crystal  symmetry  system  theory  remark  mode-averaged phonon-defect scattering rate at ν = 0.5 THz [ns⁻¹]  mode-averaged phonon-defect scattering rate at ν = 1 THz [ns⁻¹]  mode-averaged phonon-defect scattering rate at ν = 1.5 THz [ns⁻¹]  mode-averaged phonon-defect scattering rate at ν = 2 THz [ns⁻¹]
zinc-blende InAs  F-43m  interstitial Mg, charge +2, no free-carrier scattering, 1e20 defects/cm³  HSE06 (partly with r2SCAN force constants) + T-matrix and Boltzmann transport  the same calculation in r2SCAN missed its lab check on dopants that give free carriers; the defect's scattering is probably a little low  0.030  1.2  31  76